According to ωB97M-V/SMD//B3LYP-D4, the aqueous cleavage of the Si-Ge bond of Si(GeH3)(OH)2-GeH3 (a cluster model of SiGe) by acid hydrolysis with H3O⁺ (3 further explicit waters, etchant at 1 mol/L, direct path with no adduct) (remark: this method missed its lab check; probably too high, as the hydronium must stay beside the bond; ωB97M-V's barriers for Ge and SiGe are far above those from measured etch rates) has a ΔG‡ component at 25 °C from the electronic energy in vacuum of 201.4 kJ mol⁻¹, a continuum solvation contribution to the Gibbs energy of activation at 25 °C of -150.7 kJ mol⁻¹, a zero-point energy contribution to the Gibbs free energy of activation at 25 °C of 10.7 kJ mol⁻¹, a finite-temperature enthalpy correction to the Gibbs free energy barrier (without ZPVE) at 25 °C of -7.4 kJ mol⁻¹ and a contribution of the entropy of activation to ΔG‡ at 25 °C (−TΔS‡) of 69.8 kJ mol⁻¹.
According to ωB97M-V/SMD//B3LYP-D4, the aqueous oxidation of the Si-Si bond of Si(OSiH3)(SiH3)(OH)-SiH3 (a cluster model of silicon with oxygen) by H2O2 (3 additional explicit water molecules, 1 M etchant, stepwise oxidation) (remark: this method missed its lab check) has a ΔG‡ component at 25 °C from the electronic energy in vacuum of 6.1 kJ mol⁻¹, a continuum solvation contribution to the Gibbs energy of activation at 25 °C of 28.9 kJ mol⁻¹, a zero-point energy contribution to the Gibbs free energy of activation at 25 °C of 3.5 kJ mol⁻¹, a finite-temperature enthalpy correction to the Gibbs free energy barrier (without ZPVE) at 25 °C of -2.4 kJ mol⁻¹ and a contribution of the entropy of activation to ΔG‡ at 25 °C (−TΔS‡) of 60.0 kJ mol⁻¹.
According to ωB97M-V/SMD//B3LYP-D4, the aqueous reaction between the OH⁻ anion and Si(OH)3-CH2Si(OH)3 (a cluster analogue of SiC or SiCO) that breaks the Si–C linkage (microsolvated by 3 extra waters, 1 mol/L etchant, associative route) (remark: this method missed its lab check) has a ΔG‡ component at 25 °C from the electronic energy in vacuum of 85.1 kJ mol⁻¹, a continuum solvation contribution to the Gibbs energy of activation at 25 °C of 14.8 kJ mol⁻¹, a zero-point energy contribution to the Gibbs free energy of activation at 25 °C of -2.5 kJ mol⁻¹, a finite-temperature enthalpy correction to the Gibbs free energy barrier (without ZPVE) at 25 °C of -0.1 kJ mol⁻¹ and a contribution of the entropy of activation to ΔG‡ at 25 °C (−TΔS‡) of 0.2 kJ mol⁻¹.
At the ωB97M-V/SMD//B3LYP-D4 level, H2F3⁻ attack on a Si(OH)3-OSi(OH)3 cluster representing SiO2 with Si–O bond rupture in aqueous medium (microsolvated by 3 extra waters, 1 mol/L etchant, associative route) (remark: this method missed its lab check) shows a ΔG‡ component at 25 °C from the electronic energy in vacuum of 35.8 kJ mol⁻¹, a continuum solvation contribution to the Gibbs energy of activation at 25 °C of -2.5 kJ mol⁻¹, a zero-point energy contribution to the Gibbs free energy of activation at 25 °C of -1.2 kJ mol⁻¹, a finite-temperature enthalpy correction to the Gibbs free energy barrier (without ZPVE) at 25 °C of -2.6 kJ mol⁻¹ and a contribution of the entropy of activation to ΔG‡ at 25 °C (−TΔS‡) of 6.3 kJ mol⁻¹.